lone iridium adatom on suspended monolayer 1H-WSe2 with a tungsten monovacancy was studied in RPBE on r²SCAN+rVV10 geometries (remark: not checked against measurements; leaving the opening costs more), where its barrier to pass through the sheet from its deepest site equals 4.17 eV.
Within r²SCAN+rVV10, one Mo atom on free-standing pristine monolayer 1T-SnS2 (remark: not checked against measurements; assumes that the spin changes freely) is found to have a barrier to pass through the sheet from its deepest site of 3.69 eV.
one W atom on a free-standing pristine MoS2 monolayer with the trigonal prismatic 1H structure was studied in r²SCAN+rVV10 (remark: not checked against measurements; assumes that the spin changes freely; a lower state that displaces an atom of the sheet isn't counted), where its barrier to pass through the sheet from its deepest site equals 3.13 eV.
lone tantalum atom on a free-standing one-layer 1H-NbS2 membrane with one missing S atom in the top face was studied in RPBE on rev-vdW-DF2 geometries (remark: not checked against measurements), where its barrier to pass through the sheet from its deepest site equals 1.74 eV.
single V atom on freestanding pristine monolayer 1T-PtSe2 was studied in r²SCAN+rVV10 (remark: not checked against measurements), where its barrier to pass through the sheet from its deepest site equals 1.64 eV.
Within RPBE on r²SCAN+rVV10 geometries, lone yttrium adatom on suspended monolayer 1H-MoS2 with a molybdenum monovacancy (remark: not checked against measurements; leaving the opening costs more) is found to have a barrier to pass through the sheet from its deepest site of 3.18 eV.
single Nb atom on freestanding 1H-MoSe2 monolayer with two adjacent Se column vacancies (four Se atoms missing) was studied in HSE06+rVV10 on r²SCAN+rVV10 geometries (remark: not checked against measurements; leaving the opening costs more), where its barrier to pass through the sheet from its deepest site equals 0.87 eV.
one Au atom on free-standing monolayer 1H-MoSe2 with a vacancy of one Mo and three of its Se neighbours (cut from the upper face) was studied in r²SCAN+rVV10 (remark: not checked against measurements; leaving the opening costs more), where its barrier to pass through the sheet from its deepest site equals 0.47 eV.
Within HSE06+rVV10 on r²SCAN+rVV10 geometries, one Mo atom on free-standing monolayer 1T-PtS2 with one S vacancy in the upper face (remark: not checked against measurements; assumes that the spin changes freely; leaving the opening costs more; a lower state that displaces an atom of the sheet isn't counted) is found to have a barrier to pass through the sheet from its deepest site of 2.27 eV.
lone tin adatom on suspended monolayer 1H-TaS2 with a tantalum monovacancy was studied in r²SCAN+rVV10 on rev-vdW-DF2 geometries (remark: not checked against measurements; leaving the opening costs more; noisy, as this method makes the sheet falsely magnetic), where its barrier to pass through the sheet from its deepest site equals 1.22 eV.
single Au adatom on a free-standing pristine GaSe monolayer was studied in HSE06+rVV10 on r²SCAN+rVV10 geometries (remark: not checked against measurements; may not be converged), where its barrier to pass through the sheet from its deepest site equals 1.49 eV.
Within rev-vdW-DF2 on r²SCAN+rVV10 geometries, single Mo adatom on a free-standing pristine GaSe monolayer (remark: not checked against measurements; the top is a crossing of two electronic states; assumes that the spin changes freely) is found to have a barrier to pass through the sheet from its deepest site of 2.95 eV.
Within rev-vdW-DF2 on r²SCAN+rVV10 geometries, one Hf atom on free-standing pristine monolayer 1T-SnS2 (remark: not checked against measurements; assumes that the spin changes freely) is found to have a barrier to pass through the sheet from its deepest site of 3.68 eV.
Within HSE06+rVV10 on r²SCAN+rVV10 geometries, one Ir atom on free-standing pristine monolayer MoS2 in the 1H phase, under 4% biaxial tension (remark: not checked against measurements) is found to have a barrier to pass through the sheet from its deepest site of 1.34 eV.
Within rev-vdW-DF2 on r²SCAN+rVV10 geometries, single Fe atom on freestanding h-BN monolayer with a 21.8° tilt grain boundary of pentagon-heptagon (5-7) pairs containing N-N bonds (remark: not checked against measurements) is found to have a barrier to pass through the sheet from its deepest site of 2.27 eV.
Within r²SCAN+rVV10, single Ti atom on free-standing monolayer 1H-MoSe2 with one Se of the top layer substituted by O (remark: not checked against measurements; assumes that the spin changes freely) is found to have a barrier to pass through the sheet from its deepest site of 1.68 eV.
single Mn adatom on a free-standing pristine GaS monolayer was studied in HSE06+rVV10 on r²SCAN+rVV10 geometries (remark: not checked against measurements; assumes that the spin changes freely), where its barrier to pass through the sheet from its deepest site equals 1.33 eV.
Within r²SCAN+rVV10, single Al atom on freestanding 1H-MoSe2 monolayer with two adjacent Se column vacancies (four Se atoms missing) (remark: not checked against measurements; leaving the opening costs more) is found to have a barrier to pass through the sheet from its deepest site of 0.26 eV.
Within RPBE on r²SCAN+rVV10 geometries, one Sc atom on free-standing monolayer 1T-ZrS2 with one S vacancy in the upper face (remark: not checked against measurements; may not be converged) is found to have a barrier to pass through the sheet from its deepest site of 1.96 eV.
Within r²SCAN+rVV10, one Al atom on free-standing monolayer InSe with one Se vacancy in the upper face (remark: not checked against measurements; a lower state that displaces an atom of the sheet isn't counted) is found to have a barrier to pass through the sheet from its deepest site of 1.61 eV.
one Zn atom on free-standing monolayer 1T-SnS2 with one S vacancy in the upper face was studied in r²SCAN+rVV10 (remark: not checked against measurements; may not be converged; a lower state that displaces an atom of the sheet isn't counted), where its barrier to pass through the sheet from its deepest site equals 1.69 eV.
Within HSE06+rVV10 on r²SCAN+rVV10 geometries, one Au atom on free-standing monolayer 1H-WSe2 with one W vacancy (remark: not checked against measurements; leaving the opening costs more) is found to have a barrier to pass through the sheet from its deepest site of 0.29 eV.
single Re atom on freestanding pristine monolayer 1T-PtSe2 was studied in r²SCAN+rVV10 (remark: not checked against measurements; may not be converged), where its barrier to pass through the sheet from its deepest site equals 1.25 eV.
Within rev-vdW-DF2 on r²SCAN+rVV10 geometries, one Sb atom on free-standing monolayer 1H-MoS2 with one Mo vacancy (remark: not checked against measurements; assumes that the spin changes freely; leaving the opening costs more) is found to have a barrier to pass through the sheet from its deepest site of 2.39 eV.